DFT results

DFT-PBEsol predicts that K2In2BiSb in No. 129 has a ρ_calc of 4.87 g/cm^3, an E_compound − E_competing phases of 32 meV per atom and a Fermi-level density of states of 0.29 per eV per atom.